First-principles data

1. rhombohedral Fe2S3 (R-3c): DFT-PBEsol density of states N(E) averaged over approximately E_F ± 0.2 eV 0.601 states/eV per atom
2. Na4SrCO (P-6m2): DFT-PBEsol density of states N(E) averaged over approximately E_F ± 0.2 eV 0.304 states/eV per atom
3. monoclinic HgInAs (C2/m): DFT-HSE06 density of states N(E) averaged over approximately E_F ± 0.2 eV 0.309 states/eV per atom
4. trigonal SbB3N2P2 (P3m1): DFT-r2SCAN density of states N(E) averaged over approximately E_F ± 0.2 eV 0.118 states/eV per atom
5. NiAg3InBi (P3m1): vdW-DF2 density of states N(E) averaged over approximately E_F ± 0.2 eV 0.416 states/eV per atom
6. monoclinic Cu2Ni3Sn2 (C2/m), at a pressure of 3 GPa: vdW-DF2 density of states N(E) averaged over approximately E_F ± 0.2 eV 0.613 states/eV per atom
7. TaIr (P4/nmm): DFT-r2SCAN density of states N(E) averaged over approximately E_F ± 0.2 eV 0.835 states/eV per atom, mean Fermi velocity ⟨v_F⟩ 4.299 10⁵ m/s
8. tetragonal NbSiSe (P4/nmm), -0.8% (001) biaxial strain: rSCAN density of states N(E) averaged over approximately E_F ± 0.2 eV 0.395 states/eV per atom
9. orthorhombic CdHgSn2S4 (Fmm2), in the CdHgZn2S4 lattice: DFT-r2SCAN density of states N(E) averaged over approximately E_F ± 0.2 eV 0.265 states/eV per atom
10. CoVO4 (Cmmm), +2% biaxial strain in the (100) plane, other dimensions held: DFT-r2SCAN density of states N(E) averaged over approximately E_F ± 0.2 eV 0.371 states/eV per atom, strain-induced change in total energy 14.07 meV per atom, mean in-plane stress σ_∥ (positive = tensile) 12.21 GPa
11. orthorhombic CdSr2RhO5 (Immm), -1.5% (001) biaxial strain: DFT-PBEsol density of states N(E) averaged over approximately E_F ± 0.2 eV 0.250 states/eV per atom, strain-induced change in total energy 5.258 meV per atom, mean in-plane stress σ_∥ (positive = tensile) -3.968 GPa
12. HgSbAs (R3m): DFT (LDA) density of states N(E) averaged over approximately E_F ± 0.2 eV 0.235 states/eV per atom, mean Fermi velocity ⟨v_F⟩ 6.381 10⁵ m/s
13. tetragonal FeCoNi6 (P4/mmm): WC density of states N(E) averaged over approximately E_F ± 0.2 eV 1.338 states/eV per atom, spin polarization near E_F -77.83 %, maximum local spin moment 2.794 μ_B
14. tetragonal ScZrCoZn (P4mm): DFT-PBEsol density of states N(E) averaged over approximately E_F ± 0.2 eV 0.884 states/eV per atom, mean Fermi velocity ⟨v_F⟩ 2.627 10⁵ m/s, spin polarization near E_F -7.03 %, maximum local spin moment 0.478 μ_B
15. tetragonal Ba2IrO4 (I4/mmm), +1.6% (100) biaxial strain: OFR2 density of states N(E) averaged over approximately E_F ± 0.2 eV 0.537 states/eV per atom
16. L21 MnCo2Si, +2.4% (001) biaxial strain: DFT (LDA) density of states N(E) averaged over approximately E_F ± 0.2 eV 0.415 states/eV per atom, mean Fermi velocity ⟨v_F⟩ 4.005 10⁵ m/s, spin polarization near E_F 45.42 %, maximum local spin moment 2.873 μ_B, strain-induced change in total energy 12.87 meV per atom, mean in-plane stress σ_∥ (positive = tensile) 7.963 GPa; vs experiment: unstrained MnCo2Si (Heusler, Fm-3m): ordered moment 3.57 μB (for Mn)
17. tetragonal TiIr4In3 (I4/mmm): DFT (LDA) density of states N(E) averaged over approximately E_F ± 0.2 eV 0.355 states/eV per atom
18. trigonal SnGeTe3 (P-31m), -3% (0001) biaxial strain: r2SCAN+rVV10 density of states N(E) averaged over approximately E_F ± 0.2 eV 0.305 states/eV per atom, strain-induced change in total energy 14.47 meV per atom, mean in-plane stress σ_∥ (positive = tensile) -2.506 GPa
19. cubic Hf3Sn (Pm-3n), in the Ta3Sn lattice: DFT-PBEsol density of states N(E) averaged over approximately E_F ± 0.2 eV 1.058 states/eV per atom
20. L12-ordered AgCu3: DFT-HSE06 (remark: doubtful: the k-mesh, or the interpolation on it, may be too coarse) density of states N(E) averaged over approximately E_F ± 0.2 eV 0.292 states/eV per atom, mean Fermi velocity ⟨v_F⟩ 10.77 10⁵ m/s
21. tetragonal Pt6InSb (P4/mmm): SCAN+rVV10 density of states N(E) averaged over approximately E_F ± 0.2 eV 0.372 states/eV per atom
22. cubic VCu (Pm-3m): rev-vdW-DF2 density of states N(E) averaged over approximately E_F ± 0.2 eV 1.049 states/eV per atom, mean Fermi velocity ⟨v_F⟩ 2.206 10⁵ m/s
23. β-W-type Nb3In, +1% (001) biaxial strain: DFT (LDA) density of states N(E) averaged over approximately E_F ± 0.2 eV 1.624 states/eV per atom
24. cubic BaPbO3 (Pm-3m): LAK density of states N(E) averaged over approximately E_F ± 0.2 eV 0.442 states/eV per atom